Calculations on the aqueous cleavage of the Si-N bond of Si(SiH3)3-NHSiH3 (a cluster model of silicon-rich nitride) by water (3 further explicit waters, in pure water, associative path) with ωB97M-V/SMD//B3LYP-D4 (remark: this method missed its lab check; ωB97M-V's Si-N barriers are far below those from measured etch rates) yield a largest free energy barrier at 25 °C measured from the reactants or any preceding minimum of 102.3 kJ mol⁻¹ and a log10 k (Eyring, per bond, k in s⁻¹, 25 °C, pure water) of -5.1.

With ωB97X-D3(BJ), we obtain for the TS of the Zn(C2H4)(C2H5) + OH abstraction channel in the gas-phase reaction of O atoms with Zn(C2H5)2 (triplet path) an imaginary frequency ν‡ (absolute value) of 1559 cm⁻¹, a Zn···O separation in the additional bonding contact between the reactants of 1.83 Å, a bond order (Mayer) of the additional Zn···O bonding interaction between the reactants of 0.85, a C···O separation in the additional bonding contact between the reactants of 2.41 Å, a bond order (Mayer) of the additional C···O bonding interaction between the reactants of 0.14 and a Σq_Hirshfeld (atoms of reactant 1) of 0.37 e.

Calculations on the reaction Mo(PhMe)2* → Mo(PhMe)* + PhMe* on Mo(110) precovered with 1.1 PhMe per nm² (1.75 nm² cell) with rev-vdW-DF2 (remark: this method missed its lab check on clean surfaces' barriers; the barrier may be far too high, as the path may not begin at the reactant's lowest pose; the path may rise further; any barrier to entering the layer is left out; only an estimate, as no saddle converged) yield a transition-state energy relative to the gas-phase reactant of -0.61 eV.

With HSE06 on r²SCAN geometries, we obtain for a Ga atom (bonded to 5 O; 2.88 Å from the defect) at interstitial H (charge -1; as a hydroxyl; nearest metals Ga at 2.5 Å, Ga at 2.5 Å, Ga at 2.7 Å, Ga at 2.9 Å and Ga at 3.1 Å) in glassy Ga2O3 (remark: such values missed their lab check; a learned potential made the glass; metals trap two of the electrons) a ⁷¹Ga NMR quadrupolar coupling parameter C_Q of -22.0 MHz.

Calculations on the O atom (of those within 4 Å) whose 1s level changes most at an O vacancy (charge 0) in a-InGaZnO (In:Ga:Zn = 3:2:1) with HSE06 ΔSCF on r²SCAN geometries (remark: not checked against measurements; a learned potential made the glass; some sites may ionize in a larger cell; some sites aren't minima in HSE06; some sites include a lasting rearrangement of the glass) yield an O 1s BE shift vs. the defect-free film's O mean (average of 32 sites) of -0.09 eV, an E_b(O 1s, lowest of 32 sites) − E_b(O 1s, defect-free film mean) of -1.30 eV, a XPS binding-energy shift of O 1s from the oxygen average in the defect-free film (highest value among 32 sites) of 0.85 eV, a 1-sigma scatter of the oxygen 1s core-electron binding energy shift (ΔCEBE) across 32 sites of 0.44 eV, an O 1s XPS binding energy shift from the oxygen average of the defect-free film, mean of the 7 sites coordinated to 2 In and 1 Ga of -0.06 eV and an average O 1s chemical shift for oxygen bonded to 3 In (3 sites, relative to the mean oxygen binding energy in the defect-free film) of -0.31 eV.

Calculations on polar o-HfO2 co-doped on the cation sublattice with Si (6.25%) and Ti (6.25%) (stress-free, one quasi-random Hf28Si2Ti2O64 cell, uniform polarization reversal through the tetragonal structure) with DFT (r2SCAN) (remark: the same calculation in r2SCAN+rVV10 missed its lab check; the polar phase is strongly distorted; the tetragonal structure is distorted; real films switch at far lower fields) yield a forward-switching intrinsic E_c, from the steepest gradient of the energy–polarization path of 16.9 MV/cm and an intrinsic coercive field for backward switching, from the steepest slope of the energy path of 16.0 MV/cm.

Calculations on the reaction SiH3CH3* → SiH2CH3* + H* on Si-terminated tetragonal MoSi2(112) precovered with 3.6 (Cp) per nm² (1.65 nm² cell) with RPBE//rev-vdW-DF2 (remark: the layer rearranges into a higher form than its reference, and a lower one may exist; the search may have missed a lower arrangement of the layer) yield a reverse activation barrier from the separately adsorbed products of 1.01 eV and a transition-state energy relative to the gas-phase reactant of 1.85 eV.

With r²SCAN+rVV10, we obtain for the band of the bend of SiH bonded to three Si (2 modes per cell) at the reacting site after the step Ge2H6(g) → Ge2H5* + H* (at neighbouring atoms of two dimers in one row (bare Si and bare Ge)) on clean 2×1-reconstructed Si(001) surface (2.4 nm² cell) (remark: the product may have lower forms) a harmonic frequency ω of the band's lowest-frequency mode of 618 cm⁻¹ and a highest harmonic normal-mode frequency within the band of 635 cm⁻¹.